Relaxed structures from a DFT study of these cases:
- an O vacancy with 2 N in place of 2 O beside it near the interface of amorphous HfO2 on amorphous In3GaZn2O8
- an O vacancy near the interface of amorphous HfO2 on amorphous In3GaZn2O8

They can include metastable forms and reference structures, such as a clean host or a free molecule. Learned potentials proposed many of the starting structures, and made any amorphous part.

A periodic cell (Ga10Hf40In30N2O157Zn20, charge +5, net moment 1 μB), relaxed in HSE06:
259
Lattice="11 0 0 0 11 0 0 0 26.6804" pbc="T T T"
In 1.751 9.235 0.299
O 4.383 5.75 0.358
O 5.108 10.982 0.529
Ga 0.84 4.069 0.751
O 3.501 8.257 0.751
In 9.646 1.814 0.949
O 10.526 5.383 0.916
Zn 5.084 1.857 1.069
O 0.442 7.762 1.13
O 7.026 5.285 1.43
Zn 6.928 7.381 1.441
O 7.477 9.645 1.479
O 8.885 7.336 1.575
In 9.642 9.388 1.804
O 0.587 2.59 1.899
O 0.722 10.182 1.934
In 1.882 0.929 1.974
O 1.95 5.025 2.006
In 4.864 9.488 1.972
In 3.683 6.495 2.13
Zn 7.229 0.393 2.264
In 8.899 5.261 2.322
O 3.556 2.14 2.368
Zn 5.925 4.109 2.444
Ga 0.755 6.44 2.409
O 9.25 0.405 2.482
O 6.391 2.241 2.545
O 9.144 3.2 2.75
O 5.407 7.6 2.789
O 3.139 10.396 2.946
Zn 3.021 3.768 3.255
O 2.142 7.303 3.32
O 4.596 5.003 3.491
O 5.809 10.663 3.551
Zn 4.309 0.883 3.736
O 10.53 5.897 3.664
In 1.589 9.214 3.724
Zn 7.767 2.387 3.934
In 10.971 3.409 3.923
O 10.303 9.083 3.914
O 0.658 1.314 4.232
O 7.927 5.645 4.218
In 9.978 0.119 4.492
In 5.82 6.562 4.645
In 9.279 7.371 4.665
O 1.861 3.795 4.821
O 8.043 0.641 4.956
O 7.322 8.062 4.964
In 6.66 9.911 5.307
O 3.538 1.393 5.384
O 7.088 3.073 5.642
O 9.807 3.692 5.618
Ga 8.108 4.64 5.796
O 3.902 6.868 5.762
O 1.913 9.169 5.797
In 1.58 1.447 6.099
In 2.648 5.222 6.09
O 6.348 5.457 6.321
O 4.761 9.712 6.391
O 10.761 0.097 6.502
O 9.98 7.94 6.551
Ga 3.426 8.434 6.55
Ga 4.256 0.452 6.771
Zn 5.502 3.595 6.774
In 7.616 1.419 6.904
Zn 0.342 9.245 6.903
O 7.402 10.364 7.222
O 1.014 5.53 7.306
O 5.56 1.577 7.371
O 8.826 5.364 7.438
O 3.801 4.204 7.451
In 10.556 4.011 7.587
O 2.721 0.474 7.778
O 0.851 2.353 7.872
Ga 9.257 7.079 7.933
O 9.071 2.308 8.034
Zn 6.653 5.992 8.108
O 2.971 8.139 8.438
In 10.391 0.665 8.468
O 6.393 4.039 8.739
Zn 1.512 6.672 8.711
O 7.675 7.57 8.784
O 0.52 9.717 8.897
In 6.967 9.642 9.054
Zn 5.396 1.36 9.339
Zn 2.19 2.114 9.258
In 2.643 10.069 9.318
In 4.4 4.508 9.423
O 10.591 7.093 9.351
O 4.829 10.443 9.638
O 7.242 1.223 9.735
In 8.047 3.3 9.664
O 5.447 6.357 9.687
O 8.96 10.071 9.7
O 10.019 4.265 9.754
O 4.024 2.547 9.881
O 2.675 5.897 10.143
Ga 10.294 8.87 10.132
O 10.408 1.185 10.443
In 3.993 7.479 10.482
O 2.357 0.574 10.683
Ga 9.791 5.903 10.746
O 1.647 3.066 11.038
O 6.347 9.004 11.043
In 7.01 7.054 11.098
In 8.505 0.576 11.212
O 8.001 5.268 11.15
O 9.122 7.679 11.279
In 10.641 3.026 11.505
O 3.213 9.059 11.496
Ga 4.989 10.213 11.558
Zn 0.763 0.342 11.687
O 8.541 2.687 11.739
O 0.091 9.461 11.782
In 3.554 2.01 11.894
In 2.094 4.878 11.878
O 4.038 4.124 12.081
O 10.964 5.327 12.072
O 5.437 0.953 12.229
O 5.152 6.818 12.406
Zn 7.735 4.091 12.698
In 1.524 8.447 12.858
O 10.892 1.455 13.021
O 8.254 10.62 13.012
In 9.179 8.719 13.091
Ga 4.851 5.213 13.274
O 2.213 6.514 13.379
O 2.624 1.053 13.516
O 5.064 9.936 13.569
O 1.345 3.935 13.83
O 7.537 7.662 13.768
Zn 5.671 8.131 13.788
O 6.338 4.311 13.877
O 10.757 7.633 13.871
N 9.241 4.8 14.113
Hf 6.281 0.5 14.217
Hf 0.424 5.719 14.188
Zn 3.332 10.485 14.403
Zn 9.723 0.758 14.491
Hf 1.187 2.06 14.612
O 2.282 8.812 14.751
O 4.167 5.346 15.006
N 9.223 5.568 14.998
O 5.152 1.948 15.097
O 8.014 0.644 15.303
O 10.324 2.619 15.305
O 0.429 0.048 15.373
Zn 7.558 6.835 15.452
Hf 3.14 7.073 15.514
O 4.937 8.011 15.625
Hf 5.671 3.95 15.844
O 1.331 6.066 15.968
O 2.371 2.338 16.221
O 5.866 10.786 16.155
O 3.08 10.724 16.33
O 7.351 2.881 16.462
O 6.57 5.588 16.495
Hf 9.255 3.537 16.703
Hf 1.274 9.85 16.686
Hf 4.279 1.216 16.901
O 7.645 8.013 16.997
Hf 5.778 8.968 17.241
Hf 7.673 0.856 17.28
O 4.467 3.426 17.355
O 2.597 7.846 17.371
O 10.806 8.275 17.367
O 0.158 4.103 17.562
O 9.421 10.758 17.675
Hf 2.065 3.331 17.916
O 8.795 5.026 17.909
Hf 0.893 6.604 17.945
O 9.223 2.172 18.169
O 5.9 1.296 18.304
Hf 9.04 8.836 18.345
Hf 7.084 6.075 18.419
O 5.361 7.445 18.494
O 4.503 9.943 18.539
O 7.191 10.053 18.495
O 1.226 10.75 18.457
O 3.329 1.844 18.69
O 2.232 5.173 18.8
O 0.882 2.206 19.144
Hf 10.469 0.603 19.273
O 6.042 4.752 19.284
Hf 5.222 2.996 19.511
Hf 10.207 3.784 19.512
O 8.373 7.279 19.521
Hf 3.688 8.2 19.508
O 10.754 5.903 19.556
O 1.546 7.702 19.722
O 10.065 9.526 19.952
Hf 5.901 10.749 20.083
Hf 2.48 0.717 20.169
O 6.824 2.405 20.502
O 8.654 4.569 20.547
O 9.827 2.034 20.675
O 3.651 6.597 20.74
O 2.683 9.742 20.749
O 4.5 1.065 20.752
Hf 1.594 5.787 20.778
O 5.064 9.082 20.938
O 0.597 0.219 21.024
O 0.485 4.038 21.105
O 4.293 3.718 21.172
Hf 9.317 6.362 21.18
Hf 0.693 9.102 21.254
O 7.368 10.625 21.366
O 2.277 1.951 21.77
O 0.151 7.005 21.883
Hf 7.561 3.479 21.969
O 8.075 7.61 22.128
Hf 0.274 2.132 22.17
Hf 4.45 5.505 22.316
O 6.458 5.193 22.381
O 2.297 5.64 22.629
Hf 4.167 2.167 22.704
Hf 3.912 9.146 22.675
Hf 8.213 9.528 22.704
O 1.977 8.578 22.841
O 10.237 9.41 22.797
O 8.903 5.306 22.997
O 4.208 0.049 23.141
O 6.244 2.369 23.211
O 8.972 2.597 23.241
O 4.83 7.382 23.295
O 0.593 0.685 23.739
O 4.082 4.046 23.674
O 0.475 3.262 23.844
Hf 7.3 6.569 23.821
Hf 1.392 6.894 23.914
O 7.293 8.628 24.289
O 8.64 10.908 24.26
O 3.234 1.832 24.592
Hf 9.75 4.223 24.565
Hf 7.556 1.694 24.661
Hf 10.526 10.244 24.732
O 6.156 0.201 24.929
O 10.967 5.912 24.92
O 3.781 9.196 24.868
O 5.788 5.806 25.006
O 2.842 6.316 25.107
Hf 4.151 0.119 25.293
Hf 1.198 1.897 25.291
O 0.62 8.509 25.265
O 8.046 3.509 25.43
O 8.482 6.198 25.442
Hf 3.865 4.327 25.645
Hf 4.536 7.386 25.633
Hf 7.306 9.899 26.098
O 10.877 0.555 26.219
O 10.597 3.112 26.199
O 9.316 9.138 26.219
O 2.174 3.508 26.297
Zn 6.774 4.655 26.309
O 5.299 3.169 26.39
Hf 10.054 7.112 26.38
O 2.407 0.281 26.528
O 7.96 0.969 26.63
O 6.072 8.298 26.591
